Simulation summary

compound  case  theory  remark  dTS(C–C) of the breaking bond [Å]  TS imaginary mode frequency with a frozen slab (absolute value) [cm⁻¹]  q_Bader(ads) at the TS [e]  ΔZPE‡ (forward) [eV]
the reaction CHCC(C)CHCHC* → CHCCCHCHC* + C* on Ir(211)  -  rev-vdW-DF2  a much lower path may exist  2.07  401  -1.15  -0.09
the reaction CH2C(O)CHC(CH)O* → CH2C(O)CHCO* + CH* on Rh(111)  -  rev-vdW-DF2  -  1.82  449  -0.80  -0.08
scission of surface-bound CCC into surface-bound C2 and a carbon adatom on Mo(111)  -  rev-vdW-DF2  -  1.97  335  -2.15  -0.04
the reaction cyclo[C(CCH2)CCHCHCH]* → cyclo[CCCHCHCH]* + CH2C* on Si-terminated NiSi2(111)  -  rev-vdW-DF2  -  2.42  229  -2.77  -0.10
the reaction CH3CH* → CH3* + CH* on Si-terminated C54-TiSi2(111)  -  rev-vdW-DF2  -  2.08  527  -1.63  -0.12
cleavage of chain-like *C6 into 2 *CCC on the Si-terminated (110) facet of Mo3Si  chain-C6: a chain of bare carbon atoms  rev-vdW-DF2  a much lower path may exist  1.85  464  -3.79  -0.13
the reaction CH2C* → CH2* + C* on Cu(111)  -  rev-vdW-DF2  -  2.38  22  -0.91  -0.08
the reaction CHCHC* → CHC* + CH* on Ni-terminated δ-Ni2Si(100) (axes b < a < c)  -  rev-vdW-DF2  -  2.08  382  -1.37  -0.12
CH3C(C)CH(ads) → CH3CC(ads) + CH(ads) on W(110)  -  rev-vdW-DF2  -  1.84  363  -1.95  -0.05
the reaction cyclo[CCHCHCHCH]* → CHCHCHCHC* on Si-terminated TiSi(210) (axes b < c < a)  -  rev-vdW-DF2  a much lower path may exist  2.02  393  -1.84  -0.12
the reaction CCC* → C2* + C* on Al-terminated Al3Ta(110)  -  rev-vdW-DF2  the surface itself rearranges  2.02  412  -4.37  -0.09
the reaction C6H6* → CHCHCHCHCHCH* on Co(0001)  -  rev-vdW-DF2  -  2.01  363  -0.80  -0.07
CCN(ads) → CN(ads) + C(ads) on mixed-terminated (Al/Sc) Al3Sc(111)  -  rev-vdW-DF2  -  2.04  277  -3.75  -0.07
CHCHCHCCH* → CHCHCH* + CHC* on Hf/N-terminated HfN(100)  -  rev-vdW-DF2  the program warned about an electronic state  2.18  186  -2.25  -0.06